Computed values

TASK predicts that ordered Rb0.5Na0.5LiSe [P4mm] has an electron band mass of 0.38 m0.

TASK gives MgIn2PbCl6 [R3] an electron band mass of 1.37 m0.

WC gives the strontium magnesium titanium oxide SrMgTi2O6 [Fm-3m] an electron band mass of 0.56 m0.

r2SCAN meta-GGA predicts that Al2GeS [I-42d] has an electron band mass of 0.32 m0.

rVV10 predicts that ordered InSbS1.5Se1.5 [R3m] has an electron band mass of 0.28 m0.

DFT (PBEsol) gives the cesium silver phosphide Cs3Ag3P2 [R-3m] (remark: doubtful) an electron band mass of 0.31 m0.

OFR2 gives GaAl3P3Sb [Pmm2] (remark: doubtful) an electron band mass of 0.31 m0.

r2SCAN meta-GGA predicts that GaAl2BN4 [R3m] has an electron band mass of 0.40 m0.